Computed values

Pr2Ta2O7Cl2 (C2/m) by HSE06 (remark: 4f levels left out) => computed band gap 4.78 eV
HfZnP2 (P3m1) by HSE06 => computed band gap 0.00 eV
Y2NCl3 (P2_1/m) by HSE06 => computed band gap 4.23 eV
B2SO6 (C2) by HSE06 => computed band gap 8.52 eV